DFT results

Crystal; Space group; Theory; Remark; Result
LaAlGe (lanthanum aluminum germanide); I4₁md; PBE+D3(BJ); doubtful; electronic density of states near the Fermi level (within about 0.2 eV) 0.189 states/eV per atom
CuAl2-type AgIn₂; -; GGA-PBEsol; -; "electronic density of states near the Fermi level (within about 0.2 eV) 0.390 states/eV per atom; Drude plasma energy ħω_p averaged over directions 8.143 eV; basal-plane Drude plasma energy ħω_p 8.332 eV; c-axis Drude plasma frequency 7.754 eV; orientation-averaged ρλ product 9.351 10⁻¹⁶ Ω m²; in-plane ρλ product 9.011 10⁻¹⁶ Ω m²"